Computed values

* Ba$_{2}$SiSb$_{2}$As$_{2}$ (space group Fdd2, #43), temperature: 300, bands: hse06, carriers: electrons, doping: 19: strained cells' levels (r2SCAN, without spin-orbit coupling) electrons' deformation potential 1.8 eV
* silver copper aluminum telluride (AgCuAl$_{2}$Te$_{4}$) (space group I$\bar{4}$2m, #121), temperature: 600, bands: hse06, carriers: electrons, doping: 19: strained cells' levels (r2SCAN, without spin-orbit coupling) electrons' deformation potential 5.2 eV
* indium oxide (In$_{18}$O$_{19}$) (space group Imm2, #44), temperature: 900, bands: hse06, carriers: electrons, doping: 19: strained cells' levels (r2SCAN, without spin-orbit coupling) electrons' deformation potential 6.8 eV
* IrSbS$_{3}$ (space group Pnma, #62), temperature: 600, bands: hse06, carriers: electrons, doping: 19: strained cells' levels (r2SCAN, without spin-orbit coupling) electrons' deformation potential 3.2 eV
* cesium tin antimonide (CsSn$_{3}$Sb$_{3}$) (space group Pnma, #62), temperature: 900, bands: hse06, carriers: electrons, doping: 19: strained cells' levels (r2SCAN, without spin-orbit coupling) electrons' deformation potential 2.1 eV
* rutile-type MgH$_{2}$, temperature: 300, bands: hse06, carriers: electrons, doping: 19: strained cells' levels (r2SCAN, without spin-orbit coupling) electrons' deformation potential 2.2 eV
* copper tantalum telluride (Cu$_{3}$TaTe$_{4}$) (space group Fmm2, #42): strained cells' levels (r2SCAN, without spin-orbit coupling) electrons' deformation potential 0.7 eV
* zinc blende MgTe, temperature: 600, bands: hse06, carriers: electrons, doping: 19: strained cells' levels (r2SCAN, without spin-orbit coupling) electrons' deformation potential 3.4 eV